Calculated properties

trigonal CaAu2AgZn2 in P-3m1, No. 164 by PBEsol+D3 -> density of states within about 0.2 eV of the Fermi level 0.308 states/eV per atom